Simulation summary

Q: What does BEEF-vdW on rev-vdW-DF2 geometries give for an ordered monolayer of the thiol C8H18S (R-SH → RS* + ½ H2, R = octyl) on bare Cu(111) (remark: not checked against measurements; without the metal adatoms that real thiolates bind; a small difference, which magnifies errors)?
A: The reaction energy per added molecule (on going from 3.64 to 4.55 per nm², negative if favourable) is -1.5 eV and the reaction energy per added molecule (on going from 4.55 to 5.21 per nm², negative if favourable) is -0.3 eV.

Task: estimate the DD-RSH-CAM result for C_Zn in zinc telluride (ZnTe).
Answer: distance from the C atom to its nearest neighbour, Zn (charge -2) 1.93 Å, displacement of the C atom from the lattice site (charge -2) 2.54 Å, distance from the C atom to its nearest neighbour, Zn (charge -3) 1.93 Å and displacement of the C atom from the lattice site (charge -3) 2.61 Å

Q: What does r2SCAN ΔSCF on r2SCAN+rVV10 geometries give for an O atom (bonded to Ru, and to Hf of the surface) of intact adsorbed RuO4 on fluorinated monoclinic HfO₂(1̄11) surface (18.3 F/nm²) (surface coverage 0.76 nm⁻²) (remark: its lab check passed, but had no case like this; the surface is metastable, as it has a lower form; a bond of the surface opens)?
A: The initial-state part of the O 1s shift (relative to the substrate's own line) is 1.41 eV.

Task: estimate the r2SCAN on r2SCAN+rVV10 geometries result for an N atom (in C9H24NO3Si, which has no bond to the surface; bonded to 3 H and C; donating an H bond to O) of reacted (3-aminopropyl)triethoxysilane (turned into C9H24NO3Si (with H from the slab, with no bond to the surface)) on H_fcc/Ru(0001) at θ_H = 1 (surface coverage 0.63 nm⁻²) (remark: other products may be lower; a charge-transfer final state, so the main line may lie higher).
Answer: Bader charge of N (with the core hole, counting its charge) -1.37 e and adsorbate's gain of Bader electrons with the core hole (which overstates the charge transfer) 0.46

Task: estimate the transition-state theory on r2SCAN+rVV10 result for MoO2Cl2 adsorbed on a full inhibitor layer of 1,3-diisopropylimidazol-2-ylidene (bound by IiPr + H* → C9H17N2*; 0.7 per nm²) on amorphous SiO₂ surface with an OH density of 4.1 nm⁻² (slab cell with a surface area of 1.45 nm²) (remark: not checked against measurements; one patch of a glass that a learned potential made; the slab has a lower form; with estimated vibrations).
Answer: Arrhenius activation energy of molecular desorption (400 °C) 1.50 eV, log10 of the prefactor of molecular desorption in s⁻¹ (400 °C) 17.3, log10 of the rate constant of molecular desorption in s⁻¹ (250 °C) 2.8, log10 of the rate constant of molecular desorption in s⁻¹ (400 °C) 6.1 and log10 of the rate constant of molecular desorption in s⁻¹ (550 °C) 8.1

Task: estimate the r2SCAN result for w-GaN:Sc with Sc at 16.7% of cation sites ((0001) layer, 0% biaxial strain, one quasi-random Ga₄₀Sc₈N₄₈ structure, lowest polarization-inversion path found with no constraint on the path, 48 formula units) (remark: not checked against measurements).
Answer: switching barrier 98.9 meV per formula unit

Task: estimate the r2SCAN result for an O atom (bonded to 1 In, 1 Ga and 1 Zn; 2.88 Å from the defect) at an O vacancy holding one H (charge -1; as H on metal; the missing O was bonded to 1 In, 1 Ga and 1 Zn; nearest metals In at 1.7 Å, Ga at 1.8 Å, Zn at 2.1 Å, Zn at 2.8 Å and Ga at 3.1 Å) in a-InGaZnO₄ (cooling rate 3 K/ps) (remark: not checked against measurements; a learned potential made the glass; metals trap two of the electrons, and in HSE06 such forms are almost never as stable as charge +1; without the cell's charged background, about 0.2 eV higher per unit of positive charge; with the core hole its sign may differ).
Answer: initial-state O 1s binding-energy shift (relative to its element's mean in the defect-free film) -0.14 eV and initial-state O 1s binding-energy shift (relative to the same atom without the defect) -0.17 eV

Q: What does ωB97X-D3(BJ) give for gaseous GaCl(OH)2 (name: chlorodihydroxogallium)?
A: The Hirshfeld charge on the Ga atom is 0.64 e, the Hirshfeld charge on the Cl atom is -0.22 e and the Hirshfeld charge on each hydroxo ligand is -0.21 e.

Q: What does binary-encounter-Bethe (BEB) theory on Hartree-Fock orbitals with an ωB97M-V threshold give for gaseous SeMe(iPr) (name: isopropyl(methyl)selenium) (remark: not checked against measurements)?
A: The electron-impact ionization rate coefficient (Maxwellian electrons, kT = 2 eV) is 7.3e-16 m³/s, the electron-impact ionization rate coefficient (Maxwellian electrons, kT = 3 eV) is 4.5e-15 m³/s, the electron-impact ionization rate coefficient (Maxwellian electrons, kT = 5 eV) is 2.5e-14 m³/s and the electron-impact ionization rate coefficient (Maxwellian electrons, kT = 10 eV) is 1.2e-13 m³/s.

Q: What does rev-vdW-DF2 give for a SiCl₂F₂ surface species on C54-TiSi₂(131) with Si and Ti in the outermost layer (axis lengths a < b < c) (remark: this method missed its lab check on binding energies)?
A: The harmonic free energy of adsorption at 10 Pa (200 °C) is 0.57 eV, the harmonic free energy of adsorption at 10 Pa (300 °C) is 0.81 eV and the harmonic free energy of adsorption at 10 Pa (400 °C) is 1.05 eV.

Q: What does PBEsol (partly with r2SCAN force constants) + T-matrix and Boltzmann transport give for Cu_Si in zinc-blende silicon carbide (defect conc. 1E20/cm³, zero charge, 3 unpaired e⁻, temp. 300 K, relaxation-time approx.) (remark: the same calculation in r2SCAN missed its lab check; leaves out scattering by the defect's spin or reorientation; may not be converged in the phonon mesh; from a small supercell, whose images affect the defect strongly)?
A: The phonon frequency (below which 50% of the heat is carried) is 2.6 THz and the phonon mean free path (below which 50% of the heat is carried) is 1100 nm.

Task: estimate the scalar-relativistic CCSD(T) result for the Cl + Ga system (two neutral atoms in free space) (b = 0 trajectory on the lowest electronic state found, as a function of relative translational energy) (remark: not checked against measurements).
Answer: distance of closest approach (at 1000 eV) 0.505 Å and distance of closest approach (at 3000 eV) 0.3345 Å

Task: estimate the HSE06 (partly with r2SCAN force constants) + T-matrix and Boltzmann transport result for Y on C's site in C (space group Fd-3m) (neutral, 1 unpaired electron, 1e20 defects/cm³) (remark: the same calculation in r2SCAN missed its lab check; leaves out scattering by the defect's spin or reorientation; from a small supercell, whose images affect the defect strongly; rough, as an atom is too loosely held to be harmonic).
Answer: mean phonon-defect scattering rate from the mass change alone (4 THz) 2.5 ns⁻¹, mean phonon-defect scattering rate from the mass change alone (6 THz) 26 ns⁻¹, mean phonon-defect scattering rate from the mass change alone (8 THz) 350 ns⁻¹, mean phonon-defect scattering rate from the mass change alone (12 THz) 170 ns⁻¹, mean phonon-defect scattering rate from the mass change alone (16 THz) 69 ns⁻¹ and mean phonon-defect scattering rate from the mass change alone (24 THz) 75 ns⁻¹

Q: What does r2SCAN on r2SCAN+rVV10 geometries give for a C atom (bonded to 3 H and Si) of gaseous trichloro(methyl)silane (SiMeCl3) (free molecule)?
A: The Bader charge of C (ground state) is -0.80 e and the Bader charge of C (with the core hole, counting its charge) is -1.45 e.

Task: estimate the LAK on r2SCAN geometries result for an O atom (bonded to 1 In and 2 Ga; 2.62 Å from the defect) at interstitial H (charge -1; as H on metal; nearest metals Ga at 1.7 Å, In at 2.0 Å, Ga at 3.3 Å, In at 3.3 Å and In at 3.4 Å) in amorphous In-Ga-O with In:Ga = 1:1 (remark: such values missed their lab check; a learned potential made the glass; usually not the lowest form at this charge).
Answer: quadrupole coupling C_Q of ¹⁷O 6.10 MHz

Task: estimate the r2SCAN result for an In atom (with a share of the trapped electrons; neighbours O at 2.13, 2.23, 2.32 and 2.64 Å; nearest metal In at 2.88 Å; 2.04 Å from the defect) at an O vacancy holding one H (charge -1; as H on metal; the missing O was bonded to 4 In; nearest metals In at 2.0 Å, In at 2.1 Å, In at 2.2 Å, In at 2.8 Å and Ga at 3.3 Å) in amorphous In-Ga oxide (In:Ga = 1:2) (remark: a learned potential made the glass; metals trap two of the electrons, and in HSE06 such forms are almost never as stable as charge +1).
Answer: gain of s electrons in the atom's sphere (relative to the same atom without the defect) 0.21